Calculations on Zr2CS MAX phase (P63/mmc) with r²SCAN yield a per-axis rms displacement of Zr atoms from equilibrium at 0 K of 0.032 Å, a per-axis rms displacement of C atoms from equilibrium at 0 K of 0.053 Å and a per-axis rms displacement of S atoms from equilibrium at 0 K of 0.044 Å.
With r2SCAN+U, we obtain for BaInCrF6 (P3m1) a per-axis rms displacement of Ba atoms from equilibrium at 0 K of 0.042 Å, a per-axis rms displacement of In atoms from equilibrium at 0 K of 0.050 Å, a per-axis rms displacement of Cr atoms from equilibrium at 0 K of 0.042 Å and a per-axis rms displacement of F atoms from equilibrium at 0 K of 0.070 Å.